Calculated properties

With DD-PBE0, we obtain for V_OH defect (one H inside an O vacancy) in a-In-Ga-Zn-O with In:Ga:Zn = 2:1:1 (avg. over sites) (remark: a learned potential made the glass; not checked against measurements; some of its traps are shallow in r2SCAN, and may ionise in a larger cell) a transition level ε(+1/−1) measured down from the CBM of -0.50 eV and a (+1/-1) charge transition level below the conduction band minimum, after any downhill hop in each charge state of -0.61 eV.
Calculations on fluorine incorporated in place of oxygen in an amorphous In-Zn-O network (In-to-Zn ratio of 5 to 1) (O site, d(In–O) = 2.10, 2.11, 2.15 Å in the defect-free cell) with DD-PBE0 (remark: a learned potential made the glass; not checked against measurements; one site in one model; may include the glass's own relaxation; the ion has left its site, so it's more like an interstitial near a neutral vacancy) yield a transition level ε(+1/−1) measured down from the CBM of -1.04 eV.